InGa5Sc2N8 (P-42m); DFT-PBEsol; shear modulus (Hill average) 67.23 GPa; Young's modulus (Hill average) 177.8 GPa; elastic constant C11 217.2 GPa; elastic constant C12 139.7 GPa; elastic constant C13 140.0 GPa
hcp metallic silver; DFT-r2SCAN; lowest optical phonon at the zone centre (negative if imaginary) 68.14 cm⁻¹
Cr1 O6 W1, 2D slab; DFT-PBEsol; calculated band gap 0.00 eV
O8 Si3 Sn1 (Immm, No. 71), +1.5% (010) biaxial strain; rigid-ion Morse (force field); energy relative to the unstrained cell 6.188 meV/atom; mean in-plane stress, positive in tension 6.993 GPa
Li1 Nb1 S4 Sc1 (P2/m, No. 10); DFT-PBEsol; calculated band gap 0.00 eV
iron(III) oxychloride (FeOCl) (P2/c, No. 13), uniaxial strain ε = -1.5% along [100]; rVV10; longest distance from Cl to its first shell of neighbours 2.365 Å; mean transverse strain 0.538 %
Ca2 Hf1 O6 Zr1 (Fm-3m, No. 225), at the lattice parameters of Sr2ZrHfO6; HSE06@PBE; calculated smallest direct gap 5.254 eV
As1 Ga3 N1 P1 (P3m1, No. 156); PET-MAD-S 1.6 (machine-learned potential); bulk modulus 92 GPa
Ga1 Hf1 Li1 (P-6m2, No. 187); AM05 (remark: doubtful: it includes the strain energy of another functional's geometry); formation energy -0.20 eV per atom
Mo1 N3 Zr2 (P-3m1, No. 164), uniaxial strain ε = -1.6% along [0001]; DFT-PBEsol; density of states within about 0.2 eV of the Fermi level 0.516 states/eV per atom; energy relative to the unstrained cell 2.181 meV/atom; uniaxial stress, positive in tension -3.963 GPa
α-aluminium trifluoride (R-3c, No. 167); optB88-vdW; calculated band gap 7.87 eV [experimental value: band gap 11.0 eV (approximate value)]
Ga1 In1 Te2 (I222, No. 23), -0.8% (001) biaxial strain; DFT-PBE; longest distance from Te to its first shell of neighbours 2.847 Å; strain normal to the (001) plane 0.733 %
Co3 Fe2 Ni2 Pt1 (Pmmm, No. 47), -1% (001) biaxial strain; DFT-PBEsol; longest distance from Ni to its first shell of neighbours 2.554 Å; strain normal to the (001) plane 1.225 %
Mg3 O5 Zn2 (R-3m, No. 166), ε = +3% along [0001], all other strain components zero; rigid-ion Morse (force field); energy relative to the unstrained cell 8.297 meV/atom; uniaxial stress, positive in tension 9.362 GPa
F6 Ni1 Pt1 (R-3, No. 148), -0.75% (0001) biaxial strain; LDA+U; net magnetic moment 0.25 μB per atom [experimental value: unstrained F6 Ni1 Pt1 (LiSbF6 type, R-3): saturation moment per atom 0.136 μB (4.2 K, magnetization vs 1/H)]
As1 Ga1 In1 P1 (C2, No. 5), I212121-ordered; HSE06@PBE; calculated band gap 0.88 eV
Hf3 N4 O6 Ti3 (Cm, No. 8), +2.4% (001) biaxial strain; DFT-PBEsol; energy relative to the unstrained cell 17.36 meV/atom; mean in-plane stress, positive in tension 9.152 GPa
Ba1 O9 Ru3 Sr2 (P4/mmm, No. 123), +1% biaxial strain in (100), no Poisson relaxation; MACE-MPA-0 (machine-learned potential); energy relative to the unstrained cell 2.814 meV/atom; mean in-plane stress, positive in tension 3.409 GPa
S1 Se1 Zr1, 2D slab; DFT-PBE; calculated band gap 0.72 eV
Al1 B3 N4 (P-43m, No. 215), uniaxial strain ε = +1.5% along [111]; PBEsol+D3(BJ); volume 7.0 Å³ per atom
Si2 V1 Zr1 (Pmmm, No. 47); PET-OMAD-S (machine-learned potential); lowest optical phonon at the zone centre (negative if imaginary) -74.03 cm⁻¹
rutile TiO2 (P42/mnm), +2.4% biaxial strain in the (110) plane; PET-OMat-S (machine-learned potential); energy relative to the unstrained cell 20.55 meV/atom; mean in-plane stress, positive in tension 12.13 GPa
MnS2 (Pa-3); PW91; density of states within about 0.4 eV of the Fermi level 0.535 states/eV per atom; spin polarisation near the Fermi level -94.83 %; largest spin moment on one atom 1.079 μB [experimental value: MnS2 (pyrite, Pa-3): ordered moment 5 μB (for Mn)]
YCrO3 (Pnma), +1% biaxial strain in the (100) plane; DFT-r2SCAN (remark: not the ground state); longest distance from Y to its first shell of neighbours 2.694 Å; strain normal to the (100) plane -0.885 %